At the r²SCAN ΔSCF on r²SCAN+rVV10 geometries level, an O atom (bonded to C and Si, and to Ti of the surface; O-C 1.42 Å, O-Si 1.78 Å, O-surface Ti 2.10 Å; one of 2 alike) of intact adsorbed Si(OEt)4 on clean TiN(100) slab (coverage 0.86 per nm²) (remark: not checked against measurements) shows an initial-state part of the O 1s shift (relative to O bonded to C and Si in gaseous Si(OEt)4, after adding the adsorbate-free surface's work function) of 0.34 eV. According to r²SCAN ΔSCF on r²SCAN+rVV10 geometries, an O atom (bonded to C; one of 3 alike) of intact adsorbed dicobalt hexacarbonyl tert-butylacetylene on hydroxylated monoclinic HfO2(-111) surface (2.3 terminal OH/nm², 2.3 bridging OH/nm²) (coverage 0.76 per nm²) (remark: not checked against measurements) has an initial-state part of the O 1s shift (relative to O bonded to C in gaseous CCTBA) of 0.64 eV.